With HSE06 on r2SCAN geometries, we obtain for a Zn atom (bonded to 3 O; to 4 O without the defect; 1.38 Å from the defect) at an O vacancy (charge 0; the missing O was bonded to 2 Ga and 1 Zn; nearest metals Zn at 1.4 Å, Ga at 1.6 Å, Ga at 2.6 Å, Ga at 3.2 Å and Zn at 3.5 Å) in a-InGaZnO$_{4}$ model prepared by cooling at 3 K/ps (remark: such values missed their lab check; a learned potential made the glass; the sign means little, as η is near 1) a nuclear quadrupole coupling constant C_Q of ⁶⁷Zn of -9.5 MHz.
Calculations on a Zn atom (bonded to 4 O; 2.62 Å from the defect) (the lower in coupling of 2 such) at interstitial H (charge +1; as a hydroxyl; nearest metals Zn at 2.5 Å, Zn at 2.6 Å, Zn at 2.6 Å, Zn at 2.7 Å and Zn at 2.7 Å) in amorphous In-Zn-O with In:Zn = 1:1 with HSE06 on r2SCAN geometries (remark: such values missed their lab check; a learned potential made the glass; the structure isn't a minimum in HSE06; includes a lasting rearrangement of the glass) yield a nuclear quadrupole coupling constant C_Q of ⁶⁷Zn of -16.9 MHz.
With LAK on r2SCAN geometries, we obtain for a Zn atom (bonded to 5 O at 1.97 to 2.22 Å) in amorphous In-Zn-O with In:Zn = 1:3 (quenched, defect-free, sample ID 2) (remark: such values missed their lab check; a learned potential made the glass) a nuclear quadrupole coupling constant C_Q of ⁶⁷Zn of 21.3 MHz.
Calculations on a Zn atom (bonded to 4 O at 1.92 to 2.14 Å) in amorphous In-Ga-Zn oxide (In:Ga:Zn = 1:1:2) (defect-free, quenched sample 2) with HSE06 on r2SCAN geometries (remark: such values missed their lab check; a learned potential made the glass) yield a nuclear quadrupole coupling constant C_Q of ⁶⁷Zn of 30.1 MHz.
Calculations on a Zn atom (bonded to 3 O and 1 H; to 3 O without the defect; 1.75 Å from the defect) at interstitial H (charge -1; as H on metal; nearest metals Zn at 1.7 Å, Zn at 1.7 Å, Zn at 2.9 Å, Ga at 3.0 Å and Zn at 3.3 Å) in amorphous In-Ga-Zn oxide (In:Ga:Zn = 1:3:6) with HSE06 on r2SCAN geometries (remark: such values missed their lab check; a learned potential made the glass; usually not the lowest form at this charge; includes a lasting rearrangement of the glass) yield a nuclear quadrupole coupling constant C_Q of ⁶⁷Zn of 40.9 MHz.
With LAK on r2SCAN geometries, we obtain for a Zn atom (bonded to 4 O; 3.66 Å from the defect) at an O vacancy (charge 0; the missing O was bonded to 4 Zn; nearest metals Zn at 1.5 Å, Zn at 1.8 Å, Zn at 1.9 Å, Zn at 3.2 Å and Zn at 3.3 Å) in amorphous In-Ga-Zn oxide (In:Ga:Zn = 1:1:4) (remark: such values missed their lab check; a learned potential made the glass) a nuclear quadrupole coupling constant C_Q of ⁶⁷Zn of 11.0 MHz.